Simulation summary

With r²SCAN, we obtain for Ta₂IrPtGaGe (space group R3m, No. 160) a net magnetic moment of 0.00 μB per atom. With r²SCAN+rVV10, we obtain for rhombohedral ZnIn2S4 (space group R3m) a net magnetic moment of 0.00 μB per atom. Calculations on Ag₂CdGeS₄ (space group Pc, No. 7) with r²SCAN yield a net magnetic moment of 0.00 μB per atom. With r²SCAN, we obtain for Ir₄SnSb₃ (space group Pmmn, No. 59) a net magnetic moment of 0.00 μB per atom. With r²SCAN, we obtain for Tl₂TiNb₁₂O₃₃ (space group Cmmm, No. 65) a net magnetic moment of 0.00 μB per atom. With HSE, we obtain for TbCuTeS (space group P21/c) (remark: 4f moments left out) a net magnetic moment of 0.00 μB per atom. With r²SCAN+rVV10, we obtain for Bi₁₀Se₃ (space group R3̄m, No. 166) a net magnetic moment of 0.00 μB per atom. Calculations on LaAsO₃ (space group P2₁/m, No. 11) with r²SCAN+rVV10 yield a net magnetic moment of 0.00 μB per atom. Calculations on La₂CeThN₄ (space group P2/m, No. 10) with r²SCAN yield a net magnetic moment of 0.00 μB per atom. With HSE, we obtain for Li2Ba(O2)2 (space group C2/c) a net magnetic moment of 0.00 μB per atom. With r²SCAN+rVV10, we obtain for Rb₅Sc₄O₈ (space group Cmmm, No. 65) a net magnetic moment of 0.00 μB per atom. With r²SCAN, we obtain for CsBa₄Hf₂Ta₃O₁₆ (space group P4/mmm, No. 123) a net magnetic moment of 0.00 μB per atom.